First-principles data

1. amorphous multicomponent oxide with In, Ga and Zn cations in a mole ratio of 2:3:1, O atom (neighbours Ga at 1.83 Å (which has 4 O), Ga at 1.84 Å (4 O), Zn at 2.35 Å (5 O), In at 2.37 Å (6 O)), quenched structure 1, no defects: LAK ΔSCF on r2SCAN geometries (remark: not checked against measurements; a learned potential made the glass) EB(O 1s) − ⟨EB(O 1s, defect-free film)⟩ 0.23 eV
2. gas-phase reaction TeEt2 + H2O → TeEt(OH) + C2H6: ωB97M(2)//PBE0-D3(BJ) (remark: not checked against measurements) ΔH_rxn at 298 K 21.5 kJ mol⁻¹
3. CH4 on p(2×1)-O/W(110), 0.5 ML O in threefold hollows, adsorbed as the whole molecule, 0.88 per square nanometre: r2SCAN+rVV10 shortest non-bonded adsorbate H to surface W distance 3.29 Å, maximum change in C–H bond length upon adsorption 0.004 Å
4. O atom loss from gaseous GeOCl2 to form GeCl2: B2GP-PLYP-D3(BJ)//ωB97X-D3(BJ) (remark: not checked against measurements) BDE at 0 K 3.34 eV
5. bare Mo(110), ordered monolayer of the thiol C10H5F17S (R-SH → RS* + ½ H2, R = 1H,1H,2H,2H-perfluorodecyl), 3.58 molecules per nm², 1 per cell: optB88-vdW on rev-vdW-DF2 geometries (remark: not checked against measurements) per-molecule reaction energy ΔEr (from the uncoated surface and gaseous reactant, ΔEr < 0 favorable) -3.48 eV
6. gaseous NiBr(NH2), name: amidobromonickel: ωB97M-V//ωB97X-D3(BJ) (remark: a ground state's spin is unsure; spin-contaminated; lacks the spin-orbit correction) E(cation, optimized) − E(cation, neutral geometry) -0.22 eV
7. reaction Al(dmap)(CH3)* → Al(CH3)* + dmap* on Al-terminated θ-CuAl2(001), dmap: 1-dimethylamino-2-propoxide: optB88-vdW//rev-vdW-DF2 (remark: the same calculation in rev-vdW-DF2 missed its lab check; the surface itself rearranges) activation energy (Ea) relative to the adsorbed reactant state 0.89 eV
8. single F-for-O substitution in an amorphous oxide with cation composition In:Ga:Zn = 1:3:2, first shell of the O site before the defect is introduced: Ga at 1.84 Å, Zn at 1.88 Å, In at 2.22 Å: HSE06 (remark: a learned potential made the glass; not checked against measurements; one site in one model) transition level (1-/1+) below Ec -0.46 eV
9. gas-phase reaction Hf(NMe2)3(dmae) → Hf(NMe2)3 + dmae, dmae: 2-dimethylaminoethoxo: ωB97M(2)//PBE0-D3(BJ) (remark: not checked against measurements) bond dissociation enthalpy (BDE) at 298 K 549.0 kJ mol⁻¹
10. polar orthorhombic (Pca21) ZrO2 with Ca on 3.12% of the cation sites and compensating vacancies on 1.56% of the O sites, (111) film at +3% biaxial strain, one quasi-random Zr31CaO63 cell, lowest unconstrained path found for polarization reversal in 32 formula units: HSE06 on r2SCAN+rVV10 geometries (remark: not checked against measurements) polarization reversal barrier 8.5 meV per formula unit
11. amorphous In-Ga-Zn oxide (In:Ga:Zn = 10:1:1), O atom (bonded to 4 In; 3.33 Å from the defect) at interstitial H (charge -1; as a hydroxyl; nearest metals Ga at 2.4 Å, In at 2.4 Å, Zn at 2.6 Å, In at 2.8 Å and In at 3.1 Å): HSE06 on r2SCAN geometries (remark: such values missed their lab check; a learned potential made the glass; metals trap two of the electrons, and in HSE06 such forms are almost never as stable as charge +1; includes a lasting rearrangement of the glass) nuclear quadrupole coupling constant C_Q of ¹⁷O 1.72 MHz
12. amorphous In-Ga oxide (In:Ga = 1:5), O atom (bonded to 1 In and 2 Ga at 1.84 to 2.13 Å), defect-free, quenched sample 2: LAK on r2SCAN geometries (remark: such values missed their lab check; a learned potential made the glass) nuclear quadrupole coupling constant C_Q of ¹⁷O 5.03 MHz